Simulation summary

| formula | symmetry | system | theory | remark | ω_max(Γ) [1/cm] |
|---|---|---|---|---|---|
| Li4Co3IrTe8 | R-3m | - | DFT-PBEsol | without LO-TO splitting | 432 |
| Mg3Cd2ZnS6 | P-4m2 | - | PET-MAD-S 1.6 (machine-learned potential) | without LO-TO splitting | 406 |
| Sr3Ta2ZrO9 | P-3m1 | - | DFT-PBEsol | without LO-TO splitting | 761 |
| Fe4IrCoSi2 | P-4m2 | - | PET-OMat-S (machine-learned potential) | without LO-TO splitting | 346 |
| Hf4CAs | I41md | - | DFT-PBEsol | without LO-TO splitting | 618 |
| C18H12Br4 | P-1 | at 2 GPa | r²SCAN+D3(BJ) | without LO-TO splitting | 3227 |
| MgGeAl2In2O8 | Cm | - | MACE-MPA-0 (machine-learned potential) | without LO-TO splitting | 694 |
| GeH3Cl | Cmc21 | at 2 GPa | HSE06+D3 | without LO-TO splitting | 2255 |
| NaInAsH | P63mc | - | DFT (LDA) | without LO-TO splitting | 1495 |
| cubic antiperovskite Ba3SnO | - | uniaxially strained by -1.5% along [001] | DFT (r2SCAN) | without LO-TO splitting | 192 |
| ZrVN2 | P3m1 | - | PET-OMat-S (machine-learned potential) | without LO-TO splitting | 546 |
| Ca7As3O2 | I4/mmm | - | DFT-PBEsol | without LO-TO splitting | 397 |
| V2CTe | P63/mmc | - | HSE12s | without LO-TO splitting | 620 |
| Lu2GaSi2 | Immm | - | DFT-PBEsol | without LO-TO splitting | 416 |
| MnHfF6 | R-3 | - | MACE-MPA-0 (machine-learned potential) | doubtful; without LO-TO splitting | 630 |
| Fe4IrCd5 | P4/mmm | - | SevenNet-l3i5 (machine-learned potential) | without LO-TO splitting | 208 |
| C5H5ClIAs | P21/m | at 2 GPa | rVV10 | without LO-TO splitting | 3119 |
| GaBPAs | R3m | - | DFT (r2SCAN) | without LO-TO splitting | 716 |
| W2GaC | R3m | - | hybrid DFT (HSE06) | without LO-TO splitting | 693 |
| IrPd5Si3 | I-4m2 | - | PET-OMat-S (machine-learned potential) | without LO-TO splitting | 371 |
| VMnIrRh | Pmmm | - | DFT (LDA) | without LO-TO splitting | 239 |
| C5H4N2O3S2 | P-1 | P = 1.5 GPa | rVV10 | without LO-TO splitting | 3408 |
| LaNiGeN | P4/nmm | - | PET-OMat-S (machine-learned potential) | without LO-TO splitting | 586 |
| FeGa12 | Im-3 | - | SevenNet-l3i5 (machine-learned potential) | without LO-TO splitting | 134 |